Mg1 O1, Zr incorporated on the Mg sublattice (Zr(Mg)), M_tot = 0 μ_B at q = +2, M_tot = 1 μ_B at q = +1; r²SCAN (remark: such values missed their lab check); relaxation energy (charge +2, from the geometry of charge +1): 1.25 eV; Huang Rhys factor (charge +2, from the geometry of charge +1): 15; effective phonon energy (charge +2, along the +2/+1 configuration coordinate): 78 meV; relaxation energy (charge +1, from the geometry of charge +2): 1.24 eV; Huang Rhys factor (charge +1, from the geometry of charge +2): 15; effective phonon energy (charge +1, along the +2/+1 configuration coordinate): 76 meV
Cl-terminated Si0.5Ge0.5(100)-(2×1) with one Cl per dimer atom, etch step H(g) → H (on the site's neighbour Si), with the surface's Si-Si parted (the first reaction of H• near the Ge-Si back bond of (*Ge)(*Si)(*SiCl)GeCl), near the site: one Si that starts bonded to Si at 2.35, Si at 2.37, Si at 2.38 and Ge at 2.41 Å, 1.22 nm² cell; RPBE//r2SCAN+rVV10 (remark: not checked against measurements; one random arrangement of the alloy); adsorption energy before reaction (negative if bound): 0.06 eV; reaction energy (from the separated reactants to the product): -0.83 eV
R-3c α-Ga2O3 with 1.56% Zr_Ga (Zr concentration 6.5×10²⁰ cm⁻³), periodic neutral impurities, r2SCAN lattice of the undoped host, spin-orbit coupling neglected; r²SCAN (remark: the same calculation in HSE06 missed its lab check); calculated change in the band gap (undoped host with as many electrons in jellium): -0.009 eV; optical effective mass (undoped host with as many electrons in jellium): 0.373 m_e; unscreened plasma energy (undoped host with as many electrons in jellium): 1.55 eV
In-Ga-Zn oxide (amorphous, 10:1:1 metal atomic ratio), In atom (bonded to 6 O; 3.72 Å from the defect) at an O vacancy holding two H (charge +2; as one H on metal and a hydroxyl; the missing O was bonded to 2 Ga and 1 Zn; nearest metals Ga at 1.8 Å, Zn at 1.9 Å, Ga at 2.8 Å, Ga at 3.2 Å and In at 3.5 Å); r²SCAN (remark: not checked against measurements; a learned potential made the glass; without the cell's charged background, about 0.2 eV higher per unit of positive charge; with the core hole its sign may differ); initial-state In 1s binding-energy shift (relative to its element's mean in the defect-free film): -0.07 eV; initial-state In 1s binding-energy shift (relative to the same atom without the defect): 0.17 eV
Ga1 N1, vacancy–Ge complex (Vac(Ga)–Ge(Ga)), M_tot = 3 μ_B at q = +1, M_tot = 2 μ_B at q = 0; HSE (remark: the spin is unsure; other motions may carry the capture; the carrier moves to other atoms on the way, and a lower barrier may exist; such barriers missed their lab check, and real ones can be far lower); Marcus capture barrier (electron capture at charge +1): 1.39 eV
clean monoclinic ZrO2(-111) slab, surface Zr atom (bonded to 6 O, and to F of the adsorbate; 1.4 Å below the adsorbate-free surface's top heavy atom; one of 2 alike) beside intact adsorbed SiF4, adsorbate coverage of 0.75 per nm²; PBEsol ΔSCF on r2SCAN+rVV10 geometries (remark: its lab check passed, but had no case like this; its calibration, in a metal, may not carry over; at best metastable, as a reacted form is lower; less sure for a transition metal in a compound); core-level Zr 3d5/2 binding energy (from the vacuum level of the adsorbate-free surface, calibrated to one measured line): 186.59 eV
MgAl2O4 spinel [Fd-3m, cubic], vanadium incorporated on the Mg sublattice; HSE (remark: this method missed its lab check on levels); zero phonon line (electron capture at charge +2): 5.05 eV; relaxation energy (electron capture at charge +2): 1.49 eV; mean phonon energy (electron capture at charge +2): 94 meV; lower bound on the Huang Rhys factor (electron capture at charge +2): 15.8; classical barrier to nonradiative capture (electron capture at charge +2): 2.13 eV; emission peak if radiative (electron capture at charge +2): 3.56 eV
TaCl5/wz-ZnO(10-10), hydroxylated (terminal OH: 3.0 nm⁻², bridging OH: 3.0 nm⁻², H2O: 3.0 nm⁻²), molecular adsorbate, areal density 0.75 nm⁻²; r2SCAN+rVV10 (remark: a bond of the surface opens); shortest bond from adsorbate Ta to surface O: 1.82 Å; shortest hydrogen bond (O-H···Cl, from the surface's H to the acceptor): 2.15 Å; largest change in Ta-Cl bond length on adsorption: 0.319 Å
monoclinic HfO2 [P21/c, monoclinic], La–Al complex (La(Hf)–Al(Hf)), charge -1, spin 1/2, about C1 symmetry, nucleus: O with 3 Hf at 2.05 to 2.12 Å, 4.76 Å from the atom with the most spin; HSE (remark: this charge is never the stable one); isotropic ¹⁷O hyperfine coupling a: -4.93 MHz; axial ¹⁷O hyperfine coupling b (A∥ = a + 2b): -3.26 MHz; quadrupole coupling eQVzz/h of ¹⁷O: -0.69 MHz; field-gradient asymmetry η: 0.83; net spin on the atom (in its Voronoi cell): 0.018 electrons; net s spin on the atom (in its PAW sphere): 0.001 electrons
OsAl [Pm-3m], randomly placed Os atoms on Al sites, 6.1 per 100 lattice sites, or 12% of the Al sites, begun with parallel moments, atoms at rest, averaged over directions; PBEsol + Kubo-Greenwood (remark: spin-orbit coupling, which is left out, would probably raise it; some moments ended antiparallel, which may not be the lowest order; relaxed without spin); residual resistivity of one spin channel alone (spin parallel to the starting moments): 100 μΩ cm; residual resistivity of one spin channel alone (spin antiparallel to the starting moments): 96 μΩ cm
(101) surface of α-cristobalite SiO2 with 4.9 Q³ silanols/nm², band of the bend of OH bonded to Si (2 modes per cell) at the reacting site before the step Y-O-H* + HfCl4 → Y-O-HfCl3* + HCl (earlier: YCp3 binds at O-H and loses Cp as CpH, then H2O replaces the grafted group's Cp with OH, releasing CpH (twice)), simulation cell of 1.6 nm²; r2SCAN+rVV10 (remark: such values missed their lab check in r2SCAN+rVV10; one OH had gained or lost an atom beforehand, which the equation doesn't show; noisy force constants); harmonic wavenumber (intensity-weighted mean): 988 cm-1
an N vacancy with added H near the interface of Si3N4 on the polar faces of GaN, 3.9 Å into the GaN from interface 1, the Ga face, (0001), of GaN against Si3N4; r²SCAN (remark: one site in one model; shallow levels aren't counted; the passivant doesn't stay bonded at the defect); stable charge with the Fermi level at the VBM of GaN: 2 e; stable charge with the Fermi level at the CBM of GaN: 0.00 e